compound & case & functional & mean bond length ⟨d(Al–C)⟩ [Å] & closest intermolecular H···H contact [Å] & intermolecular d_min(C···H) [Å] & closest intermolecular C···C contact [Å] & intermolecular d_min(Al···C) [Å] \\
\hline
solid Al(tBu)3 & molecular crystal in P21/c with Z = 8 in the primitive cell, ordered approximant of a disordered structure & rev-vdW-DF2 & 2.024 & 2.16 & 2.86 & 3.52 & 2.85 \\